Simulation summary

Crystal  Symmetry  Functional  Result
Ag$_4$TiSc  #123  DFT (r2SCAN)  minimum titanium–silver bond distance d$_{min}$ 2.84 angstrom; Ag–Ag nearest-neighbor distance 2.85 angstrom; minimum scandium–silver bond distance d$_{min}$ 2.89 angstrom
Ag$_2$Pd$_5$W  #139  DFT (r2SCAN)  Pd–Pd nearest-neighbor distance 2.70 angstrom; minimum tungsten–palladium bond distance d$_{min}$ 2.70 angstrom; Ag–Ag nearest-neighbor distance 2.81 angstrom
Pt$_4$TiSc$_3$  #139  DFT (r2SCAN)  minimum scandium–platinum bond distance d$_{min}$ 2.77 angstrom; minimum titanium–platinum bond distance d$_{min}$ 2.77 angstrom
CrGaCs$_2$F$_6$  #225  r2SCAN+U  minimum chromium–fluorine bond distance d$_{min}$ 1.93 angstrom; minimum gallium–fluorine bond distance d$_{min}$ 2.55 angstrom; minimum cesium–fluorine bond distance d$_{min}$ 3.18 angstrom
Zn$_{13}$Y  #226  DFT (r2SCAN)  Zn–Zn nearest-neighbor distance 2.49 angstrom; minimum yttrium–zinc bond distance d$_{min}$ 3.47 angstrom
MgLiFrS$_2$  #119  r2SCAN+rVV10  minimum lithium–sulfur bond distance d$_{min}$ 2.46 angstrom; minimum magnesium–sulfur bond distance d$_{min}$ 2.46 angstrom; minimum francium–sulfur bond distance d$_{min}$ 3.74 angstrom
C$_8$H$_6$F$_3$IO$_6$S  #2  r2SCAN+rVV10  minimum oxygen–iodine bond distance d$_{min}$ 1.96 angstrom
C28H28Br2N4O10Zn  P-1  r2SCAN+rVV10  minimum hydrogen–oxygen bond distance d$_{min}$ 0.98 angstrom; minimum nitrogen–hydrogen bond distance d$_{min}$ 1.01 angstrom; minimum hydrogen–carbon bond distance d$_{min}$ 1.08 angstrom; minimum carbon–oxygen bond distance d$_{min}$ 1.24 angstrom; minimum nitrogen–carbon bond distance d$_{min}$ 1.33 angstrom; C–C nearest-neighbor distance 1.38 angstrom
Ni$_2$HfSc$_3$  #26  DFT (r2SCAN)  minimum hafnium–nickel bond distance d$_{min}$ 2.49 angstrom; minimum scandium–nickel bond distance d$_{min}$ 2.52 angstrom
Sn$_4$Au$_3$MgSr$_2$  #115  DFT (r2SCAN)  minimum gold–tin bond distance d$_{min}$ 2.69 angstrom; minimum magnesium–tin bond distance d$_{min}$ 2.84 angstrom; minimum strontium–gold bond distance d$_{min}$ 3.50 angstrom
Pt$_3$RhNb  #63  DFT (r2SCAN)  minimum rhodium–platinum bond distance d$_{min}$ 2.69 angstrom; minimum niobium–platinum bond distance d$_{min}$ 2.74 angstrom; Pt–Pt nearest-neighbor distance 2.76 angstrom
Ag2PF6  C2/c  DFT (r2SCAN)  minimum phosphorus–fluorine bond distance d$_{min}$ 1.62 angstrom; minimum silver–fluorine bond distance d$_{min}$ 2.47 angstrom
Sc6Zr2N  C2/c  DFT (r2SCAN)  minimum scandium–nitrogen bond distance d$_{min}$ 2.22 angstrom; Sc–Sc nearest-neighbor distance 3.05 angstrom; Zr–Zr nearest-neighbor distance 3.07 angstrom
VCaTlCl$_6$  #149  r2SCAN+U+rVV10  minimum vanadium–chlorine bond distance d$_{min}$ 2.40 angstrom; minimum calcium–chlorine bond distance d$_{min}$ 2.72 angstrom; minimum thallium–chlorine bond distance d$_{min}$ 3.14 angstrom
SrAg2Zn9  R-3m  DFT (r2SCAN)  Zn–Zn nearest-neighbor distance 2.49 angstrom; minimum silver–zinc bond distance d$_{min}$ 2.93 angstrom; minimum strontium–zinc bond distance d$_{min}$ 3.02 angstrom
Np$_3$K$_4$S$_8$  #166  r2SCAN+rVV10  minimum neptunium–sulfur bond distance d$_{min}$ 2.70 angstrom; minimum potassium–sulfur bond distance d$_{min}$ 3.00 angstrom
UNd$_2$Se$_5$  #62  r2SCAN+rVV10  minimum uranium–selenium bond distance d$_{min}$ 2.78 angstrom; minimum neodymium–selenium bond distance d$_{min}$ 3.02 angstrom
GaAg$_5$  #12  DFT (r2SCAN)  Ag–Ag nearest-neighbor distance 2.84 angstrom; minimum silver–gallium bond distance d$_{min}$ 2.88 angstrom
Cs3RbAu2H6  P-3m1  r2SCAN+rVV10  minimum gold–hydrogen bond distance d$_{min}$ 1.71 angstrom; minimum rubidium–hydrogen bond distance d$_{min}$ 2.79 angstrom; minimum cesium–hydrogen bond distance d$_{min}$ 2.93 angstrom
Ho$_2$CeCs$_3$Te$_6$  #12  r2SCAN+rVV10  minimum holmium–tellurium bond distance d$_{min}$ 3.09 angstrom; minimum cerium–tellurium bond distance d$_{min}$ 3.19 angstrom; minimum cesium–tellurium bond distance d$_{min}$ 3.73 angstrom
Sr2MgAsP  Cmc21  r2SCAN+rVV10  minimum magnesium–phosphorus bond distance d$_{min}$ 2.57 angstrom; minimum magnesium–arsenic bond distance d$_{min}$ 2.76 angstrom; minimum strontium–phosphorus bond distance d$_{min}$ 2.98 angstrom
FeMnVTi  #216  DFT (r2SCAN)  minimum titanium–iron bond distance d$_{min}$ 2.59 angstrom; minimum titanium–manganese bond distance d$_{min}$ 2.59 angstrom; minimum vanadium–manganese bond distance d$_{min}$ 2.59 angstrom
NaPbMgCl6  P-31c  r2SCAN+rVV10  minimum magnesium–chlorine bond distance d$_{min}$ 2.50 angstrom; minimum lead–chlorine bond distance d$_{min}$ 2.71 angstrom; minimum sodium–chlorine bond distance d$_{min}$ 2.80 angstrom
AlW$_6$V$_2$  #12  DFT (r2SCAN)  minimum vanadium–tungsten bond distance d$_{min}$ 2.63 angstrom; W–W nearest-neighbor distance 2.65 angstrom; minimum tungsten–aluminum bond distance d$_{min}$ 2.72 angstrom
ZrMgSc  #107  DFT (r2SCAN)  minimum scandium–zirconium bond distance d$_{min}$ 3.12 angstrom; minimum magnesium–zirconium bond distance d$_{min}$ 3.21 angstrom
Sc6C2NSe3  C2/m  DFT (r2SCAN)  minimum scandium–carbon bond distance d$_{min}$ 2.34 angstrom; minimum scandium–nitrogen bond distance d$_{min}$ 2.34 angstrom; minimum scandium–selenium bond distance d$_{min}$ 2.73 angstrom
Hf$_3$Mn$_2$S$_8$  #12  DFT (r2SCAN)  minimum manganese–sulfur bond distance d$_{min}$ 2.42 angstrom; minimum hafnium–sulfur bond distance d$_{min}$ 2.48 angstrom
Ga$_2$Zn$_2$Pt$_2$Mg  #166  DFT (r2SCAN)  minimum platinum–gallium bond distance d$_{min}$ 2.51 angstrom; minimum platinum–zinc bond distance d$_{min}$ 2.55 angstrom; minimum magnesium–zinc bond distance d$_{min}$ 2.77 angstrom
AgCs$_2$P$_2$O$_7$  #9  DFT (r2SCAN)  minimum phosphorus–oxygen bond distance d$_{min}$ 1.50 angstrom; minimum silver–oxygen bond distance d$_{min}$ 2.11 angstrom; minimum cesium–oxygen bond distance d$_{min}$ 3.01 angstrom
ZnRbP  #187  r2SCAN+rVV10  minimum zinc–phosphorus bond distance d$_{min}$ 2.35 angstrom; minimum rubidium–zinc bond distance d$_{min}$ 3.57 angstrom
Ni$_4$Mn$_3$Zr$_2$  #12  DFT (r2SCAN)  Mn–Mn nearest-neighbor distance 2.40 angstrom; Ni–Ni nearest-neighbor distance 2.43 angstrom; minimum zirconium–nickel bond distance d$_{min}$ 2.70 angstrom
Pt$_2$Y$_3$La$_2$  #12  DFT (r2SCAN)  minimum yttrium–platinum bond distance d$_{min}$ 2.85 angstrom; minimum lanthanum–platinum bond distance d$_{min}$ 3.03 angstrom